With DSH, we obtain for BaSrPBr (R3m, rhombohedral) a calculated band gap of 2.81 eV.

With OFR2, we obtain for TiWZn4 (P4/mmm, tetragonal) an atomic volume of 14.3 Å^3/atom.

With HSE06 hybrid DFT, we obtain for PtCu3 (R-3m) a calculated band gap of 0.00 eV. When PtCu3 (disordered fcc (A1), Fm-3m) is measured, the band gap is 0 eV (metallic, no gap).

Calculations on Ag2BiGaSe4 (I-4, tetragonal) with HSE06 hybrid DFT yield a calculated band gap of 1.74 eV.

With vdW-DF3-opt2, we obtain for GeSeH2 (Cm, monoclinic) an atomic volume of 21.2 Å^3/atom.

With DFT (PBEsol), we obtain for ZrSnO4 (I4_1/a, tetragonal) a mean clamped-ion dielectric constant of 5.339, a direction-averaged n(0) of 2.311 and a ne − no of -0.099.

With DFT-LDA, we obtain for Mg2BeHgTe4 (P-42m, tetragonal) (remark: doubtful: it includes the strain energy of another functional's geometry) an alloy formation enthalpy from the P-43m parent compounds Be3HgTe4 and Mg3HgTe4 of 11.55 meV atom⁻¹.

Calculations on MgYAu2Cd2 (P-3m1, trigonal) (biaxially strained by +0.5% in the (0001) plane) with HSE12 (remark: without LO-TO splitting) yield an ω_max(Γ) of 230 cm^-1.